According to rev-vdW-DF2, W(C2H5)F adsorbed on W(110) has a shortest adsorbate-surface W-W bond length of 2.54 Å, a nearest surface W distance from adsorbate C of 2.42 Å, a nearest surface W distance from adsorbate H of 2.03 Å, an intra-adsorbate W–C bond length of 2.13 Å, a longest carbon-hydrogen bond length in the adsorbate of 1.16 Å and a d_C–C of the adsorbed species of 1.54 Å.
According to rev-vdW-DF2, W((CH3)3CN)2 adsorbed on Si-terminated tetragonal WSi2(112) has a shortest adsorbate-surface W-W bond length of 2.48 Å, a nearest surface Si distance from adsorbate W of 2.52 Å, a nearest surface Si distance from adsorbate N of 1.79 Å, a longest intra-adsorbate C-C bond length of 1.54 Å, a longest tungsten-nitrogen bond length in the adsorbate of 1.95 Å and an intra-adsorbate C–N bond length of 1.48 Å.